Task: estimate the rVV10 result for the (100) facet of TiSi (titanium monosilicide) in Cmmm (16.2 Å film).
Answer: E_vac − EF 4.1 eV

Task: estimate the mTASK result for Zr2Ni4GaSb (10-10) in P-3m1 (7.1 Å film).
Answer: E_vac − EF 3.0 eV

Task: estimate the PBEsol result for Pd2Ni (010) in Immm (9.2 Å film).
Answer: E_vac − EF 5.1 eV

Q: What does r2SCAN give for the (001) surface of Sr3AgIn in Cmcm (5.6 Å film)?
A: The E_vac − EF is 2.7 eV.

Task: estimate the PBEsol result for Hf3ZrFe4 (110) in P4/mmm (4.4 Å film).
Answer: E_vac − EF 3.9 eV

Task: estimate the HSE06 result for Ba4Mg5Y (110) in P4/mmm (8.7 Å film).
Answer: E_vac − EF 2.6 eV

Q: What does r2SCAN give for ScZn2Ga2 (100) in I4/mmm (3.9 Å film)?
A: The E_vac − EF is 4.0 eV.

Q: What does r2SCAN give for the (10-10) surface of Fe3Al2Ge in P63/mmc (12.6 Å film)?
A: The E_vac − EF is 4.4 eV.

Q: What does r2SCAN give for the (100) surface of Hf6MoAl in I4/mmm (6.8 Å film)?
A: The E_vac − EF is 4.1 eV.

Task: estimate the LDA result for the (10-10) surface of MgCuP in P63mc (3.4 Å film) (remark: doubtful).
Answer: E_vac − EF 4.4 eV

Q: What does r2SCAN give for Li2PtAl (110) in F-43m (10.6 Å film)?
A: The E_vac − EF is 3.8 eV.

Task: estimate the r2SCAN result for the (100) surface of Fe2Pt2Ni3 in C2/m (12.2 Å film).
Answer: E_vac − EF 4.5 eV